At the HSE06 hybrid DFT level, an interstitial nitrogen atom adjacent to phosphorus substituting for silicon in 4H-SiC (4H polytype, charge +1, spin 1/2, on the quasi-cubic site of Si, about C1 symmetry, nucleus: C with 1 P at 1.79 Å and 3 Si at 1.88 to 1.95 Å, 2.7 Å from the atom with the most spin) shows a ¹³C Fermi contact term a of 19.7 MHz, an anisotropic ¹³C HFC A$_{aniso}$ (A∥ = A$_{iso}$ + 2A_aniso) of 3.32 MHz, a ∫(ρ↑ − ρ↓) dV over the atom's Voronoi cell of 0.030 electrons, a N$_{s}$↑ − N$_{s}$↓ in the atom's PAW sphere of 0.003 electrons and a l = 1 component of the spin population in the atom's PAW sphere of 0.015 electrons.
At the HSE06-D3(BJ)//r2SCAN+rVV10 with a ωB97M-V cluster correction level, the reaction Si3H8(g) → SiH(SiH3)2* + H* (dissociative adsorption) at the two atoms of one dimer (bare Si and bare Si) on otherwise Cl-covered Si(001)-2×1 (2.36 nm² cell) (remark: not checked against measurements) shows an energy of adsorption of the unreacted species (exothermic taken as negative) of -0.91 eV and a ΔE from reactants at infinite separation to product of -2.66 eV.